Compound, Symmetry, experimental value, Functional, Remark, Formation energy [eV/atom]
monoclinic C3Ge3HfSi5, Pm, -, DFT-LDA, doubtful: it includes the strain energy of another functional's geometry, 0.2
Pd3Co3Si2, Pmmm, -, GGA-PBEsol, -, -0.3
rhombohedral GaIn3O6, R32, -, MACE-MPA-0 (machine-learned potential), -, -1.8
cristobalite silicon dioxide, P41212, "formation enthalpy -909.5 kJ/mol (α-cristobalite, 298 K)", r²SCAN, -, -3.1
orthorhombic Ca2Mn4O8Tm, Amm2, -, PBE+U, -, -2.5
orthorhombic HfRe2W2Zr, Imm2, -, revTPSS, doubtful: it includes the strain energy of another functional's geometry, -0.3
trigonal Al3Ga3NSb5, P3m1, -, GGA-PBE, -, 0.0
orthorhombic HfNiSi2, Pmn21, -, GGA-PBE, doubtful: it includes the strain energy of another functional's geometry, -0.6